First-principles data

F⁻-induced Ge-Ge bond breaking in Ge(GeH$_3$)(OH)$_2$-GeH$_3$ (a germanium cluster model) in water, 1 further explicit water, etchant at 1 mol/L, associative path; r²SCAN-D4/SMD//B3LYP-D4 (remark: this method missed its lab check; with so few waters the separated reactants lie too high, so the etchant seems too reactive); Gibbs energy of the reactant complex relative to the separated reactants (25 °C) -10.5 kJ/mol; Gibbs energy of the first transition state relative to the separated reactants (Ge-F forms, 25 °C) 16.2 kJ/mol; Gibbs energy of the first intermediate relative to the separated reactants (adduct, 25 °C) 3.5 kJ/mol; Gibbs energy of the second transition state relative to the separated reactants (Ge-Ge breaks, 25 °C) 57.9 kJ/mol; Gibbs energy of the second intermediate relative to the separated reactants (with the bond broken and a new group on the center, 25 °C) 50.7 kJ/mol; Gibbs energy of the third transition state relative to the separated reactants (H transfer, 25 °C) 60.8 kJ/mol
SiO$_2$/4H-SiC (polar faces), O atom (bonded to 2 Si at 1.60 to 1.61 Å with an angle of 150°; 3.1 Å from the defect's centre; 3.6 Å into the amorphous SiO2 from the interface at the Si face (0001) of 4H-SiC) at an O vacancy with added 2 H (charge 0; 1.0 Å into the amorphous SiO2 from the interface at the Si face (0001) of 4H-SiC) in a stack; HSE06 ΔSCF (remark: atoms' shifts narrowly missed their lab check; one small model of the interface); core-level O 1s binding-energy shift (relative to the mean line inside the amorphous SiO2 without the defect) -0.39 eV
wurtzite aluminium nitride, Al-site Ti (TiAl), charge 0, spin 1/2, about Cs symmetry, nucleus: Al with 4 N at 1.87 to 1.90 Å, 3.13 Å from the atom with the most spin, mean of 2 alike; PBEsol on HSE06 geometries (remark: the isotropic part lacks core polarization); isotropic ²⁷Al hyperfine coupling a 12.8 MHz; axial ²⁷Al hyperfine coupling b (A∥ = a + 2b) 1.05 MHz
Mn at the Σ7 (321)[-111] symmetric tilt grain boundary in bcc Mo, substituting for Mo, 5.38 solute atoms per nm²; r2SCAN (remark: the solute changed the boundary's structure); shortest Mn-Mo distance 2.40 Å; shortest Mn-Mn distance 2.73 Å; Bader charge of the Mn solute -0.12 e; expansion normal to the boundary, relative to the clean one -0.27 Å
clean β-Si$_3$N$_4$(0001) surface, C atom (bonded to 3 H and C; 3.3 Å above the adsorbate-free surface's top heavy atom; one of 5 alike) of intact adsorbed SiH2(NHtBu)2, coverage 0.67 per nm²; HSE06 ΔSCF on r²SCAN+rVV10 geometries (remark: not checked against measurements; the surface is metastable, as it has a lower form; partly dissociated, with a bond stretched by over 18%; at best metastable, as a reacted form is lower); core-level C 1s binding-energy shift (relative to C bonded to 3 H and C in gaseous SiH2(NHtBu)2) 0.39 eV
ordered Hf$_{0.5}$Zr$_{0.5}$O$_2$ (Pc), C–Ta complex (CO–TaHf), an ordered alloy, in its lowest form at each charge; DD-r²SCAN (remark: its two charges lie on unlike sites or axes; not checked against measurements); transition level above valence band (+3/-1) 3.18 eV; pressure coefficient of the transition level's height above the valence band (+3/-1) -1 meV/GPa; pressure coefficient of the transition level's depth below the conduction band (+3/-1) 15 meV/GPa
V_Si near the interface of Al$_2$O$_3$ on the 4H polytype of SiC, (0001) face, 3.3 Å into the 4H-SiC from interface 1, the Si face, (0001), of 4H-SiC against Al2O3, at a site bonded to 4 C; HSE06 (remark: one site in one model); net spin moment (charge state -3) 1 μB; shortest distance across the vacancy, C-C (charge state -3) 3.28 Å; largest Hirshfeld spin of one atom, on C (charge state -3) 0.55 μB
rutile GeO2 (P42/mnm), As on Ge's site next to N on O's site, in its lowest form at each charge; HSE06 (remark: not checked against measurements); transition level above valence band (+1/0) 1.54 eV; pressure coefficient of the transition level's height above the valence band (+1/0) -3 meV/GPa; pressure coefficient of the transition level's depth below the conduction band (+1/0) 56 meV/GPa
SiO$_2$/GaN (polar faces), added Ge atom (bonded to 3 N at 1.99 to 2.08 Å; 0.4 Å into the GaN from the interface at the Ga face (0001) of GaN) at a Ga dangling bond (backed by three N) with Ge in place of the Ga (charge 0; 0.4 Å into the GaN from the interface at the Ga face (0001) of GaN) in a stack; HSE06 ΔSCF (remark: atoms' shifts narrowly missed their lab check; one small model of the interface); difference of the Ge 2p binding energy from that of gaseous GeH4 (the solid's counted from the valence band maximum of GaN, and the gas's from the vacuum level) -9.26 eV
Si$_2$N$_2$O (disilicon dinitride oxide) (Cmc2$_1$), Si-site Bi (BiSi), net spin 1 μB at charge 0 and 0 μB at charge -1; r2SCAN (remark: such energies were too low in their lab check); vertical emission energy if radiative (electron capture at charge 0) 2.71 eV; vertical photoionization energy (electron release from charge -1) 4.72 eV; vertical emission energy if radiative (hole capture at charge -1) 0.91 eV; vertical photoionization energy (hole release from charge 0) 2.91 eV
Cl diffusion along the coherent interface of Ir(111) with Ru(0001), matched at 1:1 surface cells, rotated by 0°, Ru strained by 0.5% and 0.5%; RPBE (remark: the same calculation in r2SCAN missed its lab check; an idealized interface; the defect probably lies lower away from the interface); activation energy in the easiest direction minus the bulk's 0.35 eV; activation energy in the easiest direction minus the bulk's, plus the segregation energy -0.19 eV
free-standing (001) slab of monoclinic (P21/c) HfO$_2$ with 6 cation layers, 2×1 cell, bare, doped with 2 Al for Hf and 1 O vacancy per 53 Å² cell, dopants in the second cation layer; LDA on r²SCAN+rVV10 geometries (remark: the same calculation in r2SCAN+rVV10 missed its lab check); segregation energy from the film's middle (negative if favorable) -0.642 eV per Al